DFT results

Task: estimate the WC result for ScAs (scandium arsenide) in Pm-3m (at the lattice parameters of ScSb) (remark: doubtful).
Answer: average v_F 2.824 10⁵ m/s

Q: What does r2SCAN+SOC give for ordered GaTe0.5S0.5 in P4/mmm (remark: doubtful)?
A: The average v_F is 9.235 10⁵ m/s.

Task: estimate the PBEsol result for B2 MnPd (remark: not the ground state; doubtful).
Answer: average v_F 4.894 10⁵ m/s

Q: What does r²SCAN give for Hf2GaC (hafnium gallium carbide) in R3m?
A: The average v_F is 6.427 10⁵ m/s.

Q: What does HSE06 give for Sr2CoGe (strontium cobalt germanide) in R3m (uniaxial strain ε = +1% along [0001]) (remark: doubtful)?
A: The average v_F is 3.759 10⁵ m/s.

Task: estimate the rMS-RPBEl result for In2BiSe (indium bismuth selenide) in R-3m.
Answer: average v_F 9.258 10⁵ m/s

Task: estimate the WC result for InBi intermetallic in P-6m2 (+2% strain along [0001], no Poisson relaxation).
Answer: average v_F 9.245 10⁵ m/s

Task: estimate the r2SCAN+rVV10 result for TaSiC2 in Pmm2 (remark: doubtful).
Answer: average v_F 4.210 10⁵ m/s

Q: What does r²SCAN give for Cu3Li in Pm-3m (remark: doubtful)?
A: The average v_F is 8.064 10⁵ m/s.

Q: What does r²SCAN give for Eu2PBr in R-3m (+2% uniaxial strain along [11-20], other dimensions held)?
A: The average v_F is 0.461 10⁵ m/s, the spin polarisation of the electronic states near the Fermi level is 97.47 % and the highest spin magnetic moment among all atomic sites is 6.527 Bohr magnetons.

Task: estimate the r²SCAN result for NiAs-type ScTe (uniaxial strain ε = -0.8% along [11-20]) (remark: doubtful).
Answer: average v_F 3.040 10⁵ m/s

Q: What does r2SCAN+rVV10 give for hcp Rh (remark: doubtful)?
A: The average v_F is 3.949 10⁵ m/s.

Task: estimate the PBEsol result for FeCoPtNi intermetallic in Pmmm ((001) biaxial strain, ε = -0.5%) (remark: doubtful).
Answer: average v_F 3.601 10⁵ m/s

Task: estimate the HSE06 result for Pd2CuIn intermetallic in P4/mmm ((110) biaxial strain, ε = +1%) (remark: doubtful).
Answer: average v_F 6.887 10⁵ m/s

Task: estimate the r²SCAN result for AgInSe2 (silver indium selenide) in R-3m (uniaxial strain ε = -1% along [11-20]).
Answer: average v_F 3.513 10⁵ m/s, E(ε) − E(0) 0.576 meV/atom and σ_uniaxial (tensile > 0) -0.811 GPa

Task: estimate the vdW-DF3-opt2 result for PdSe (palladium selenide) in P6_3/mmc (remark: doubtful).
Answer: average v_F 4.765 10⁵ m/s

Task: estimate the r²SCAN result for Ni3Ga intermetallic in Fm-3m.
Answer: average v_F 3.192 10⁵ m/s

Q: What does SCAN+rVV10 give for PuGe3 (plutonium germanide) in Pm-3m (remark: not the ground state)?
A: The average v_F is 2.211 10⁵ m/s, the spin polarisation of the electronic states near the Fermi level is 65.27 % and the highest spin magnetic moment among all atomic sites is 5.061 Bohr magnetons.

Task: estimate the vdW-DF3-opt1 result for CuSbTe2 in Cmmm (remark: doubtful).
Answer: average v_F 7.324 10⁵ m/s

Task: estimate the rVV10+U result for Y2ZnSi in P4/mmm (on the lattice of La2ZnSi).
Answer: average v_F 3.530 10⁵ m/s

Q: What does PBEsol give for L12 TiCo3 in Pm-3m ((110) biaxial strain, ε = +3%)?
A: The average v_F is 2.283 10⁵ m/s, the spin polarisation of the electronic states near the Fermi level is -70.35 %, the highest spin magnetic moment among all atomic sites is 1.137 Bohr magnetons, the E(ε) − E(0) is 21.11 meV/atom and the average in-plane normal stress (+ tensile, − compressive) is 10.72 GPa.

Q: What does WC give for SnSe in Pm-3m (remark: doubtful)?
A: The average v_F is 7.628 10⁵ m/s.

Task: estimate the r²SCAN result for AuBi intermetallic in P6_3/mmc (remark: doubtful).
Answer: average v_F 9.945 10⁵ m/s

Q: What does LDA give for Cu3Au-type PtCu3 ((110) biaxial strain, ε = -2%) (remark: doubtful)?
A: The average v_F is 5.382 10⁵ m/s.